Crystal; Case; Method; Remark; Electron Drude effective mass [m_0]; Unscreened plasma energy ħω_p [eV]
F-43m phase of GaAs with S-for-As substitution at 6.25% of the As positions (doping level 1.4×10²¹ cm⁻³); neutral dopants on a regular lattice, r2SCAN cell of the dopant-free crystal, SOC off; r²SCAN; "the same calculation in HSE06 missed its lab check; the sampled k-points may miss some valleys"; 0.247; 2.77